Pd4SiP (Fddd), Pb substituting for Si, 1 in 4 by DFT (PBEsol) => substitution energy 2.00 eV
chalcostibite CuSbS2 (Pnma) by hybrid DFT (HSE06) => theoretical largest energy gap near the Fermi level 1.599 eV, theoretical HOMO-LUMO energy gap ΔE_HL 1.599 eV [experimental value: band gap = 1.5 eV]
monoclinic HgCd5S3Se3 (Cm, monoclinic) by DFT (PBEsol) => atomic volume 26.6 A^3/atom
rhombohedral InAgLi2Cl6 (R3, rhombohedral), point defect Hg_In, 1/4 substitution by DFT (PBEsol) (remark: doubtful) => net μ_spin per cell 0.402 μ_B, maximum atom-resolved spin moment 0.053 μ_B
CsKPdH2 (I4mm) by hybrid DFT (HSE06) => lattice parameter a 4.319 Å, c 13.62 Å, ρ_calc 3.664 g/cm³, mean NN distance 2.241 Å, minimum distance between any two atoms 1.685 Å
trigonal SnPd6La2 (P-3m1, trigonal), (10-11) surface, film 7.7 angstroms in thickness by DFT (PBEsol) => theoretical band gap 0.00 eV
α-Sn (Fd-3m), Pb substituting for Sn, 1 in 32 by hybrid DFT (HSE06) => substitution energy 0.34 eV
hcp Au (P63/mmc), Cu substituting for Au, 1 in 36 by MACE-MPA-0 (machine-learned potential) => substitution energy 0.01 eV
tetragonal La4CaN4 (I4/m, tetragonal), (001) surface, film 10.5 angstroms in thickness by hybrid DFT (HSE06) => D(E) averaged from about 0.2 eV below to about 0.2 eV above E_F 0.194 states/eV per atom
monoclinic In2Ag2GeO6 (C2/m, monoclinic), point defect V_O^0 (4-fold site), supercell of 33 atoms by r2SCAN+D3(BJ) => theoretical largest energy gap near the Fermi level 1.485 eV, theoretical HOMO-LUMO energy gap ΔE_HL 1.485 eV
TaSiC2 (P-4m2), neutral C vacancy (next to 2 Si and 2 Ta), 32-atom cell, from the pure elements by r2SCAN-L (remark: doubtful: it includes the strain energy of another functional's geometry) => defect formation energy 1.88 eV
rhombohedral Mo7Nb (R-3m, rhombohedral) by r2SCAN+SOC => D(E) averaged from about 0.4 eV below to about 0.4 eV above E_F 0.509 states/eV per atom